Simulation summary

Compound	Theory	Remark	Work of separation W_sep [J/m^2]	W_ad (capped at 2γ_metal) [J/m^2]	Contact angle [degrees]
Ru (0001)–BaSO4 (100) interface	r2SCAN+rVV10	this method failed a lab check: a work of adhesion's change between two substrates	0.720	0.723	141